DFT results

crystal  case  functional  remark  log10 of the ratio of the uptake rate on W(110) to that on Si₃N₄ at 250 °C  log10 of the ratio of the uptake rate on W(110) to that on Si₃N₄ at 400 °C  log10 of the ratio of the uptake rate on W(110) to that on Si₃N₄ at 550 °C
W(110) (bare) against a-Si₃N₄ terminated by NH₂ at 4.3 per nm² and NH at 4.3 per nm²  initial uptake of MoOF4 with no inhibitor, precursor partial pressure 10 Pa  transition-state theory on rev-vdW-DF2//r²SCAN+rVV10 (no better than guessing on published processes)  this method missed its lab check on sticking probabilities; first steps on ideal surfaces, not a film's selectivity; one patch of a glass that a learned potential made; the slab has a lower form; this approach missed its lab check on selectivity; uptake on W(110) may be too high  0.0  0.1  0.2